| Compound | Symmetry | System | Method | Atomic volume [Å^3/atom] |
|---|---|---|---|---|
| hexagonal Ni₃RuFeCa | P6/mmm, no. 191 | (2+2) SL | PBEsol | 14.0 |
| rhombohedral SnPbSe₂ | R3m, no. 160 | - | r²SCAN | 29.8 |
| tetragonal Al₄CuCoTi₄ | P4mm, no. 99 | (2+2) SL | MACE-MPA-0 (machine-learned potential) | 14.9 |
| Ba2Ca2SeSTe2 | P-1 | 2 + 2 superlattice | PBEsol | 32.1 |
| trigonal CuYMgAs₂ | P3m1, no. 156 | - | vdW-DF2 | 22.4 |
| Ba2AgIrS4 | C2/m | 1 + 1 superlattice | HSE06 | 26.0 |
| tetragonal SnZrO₄ | P4̄2₁m, no. 113 | (2+2) SL | HSE06 | 12.4 |
| hexagonal CoRuNb | P6₃/mmc, no. 194 | - | MACE-MPA-0 (machine-learned potential) | 14.1 |
| rhombohedral BiCs₂SbS₄ | R3m, no. 160 | (2+2) SL | PBEsol | 29.0 |
| monoclinic ordered YSi₀.₅Ge₀.₅ | C2/m, no. 12 | (4+4) SL | PET-OMAD-S (machine-learned potential) | 21.5 |
| Ir2NiPtCu6 | Pm | - | PET-OMat-S (machine-learned potential) | 12.9 |
| LuNiAl2 | Cmcm | - | r²SCAN | 16.8 |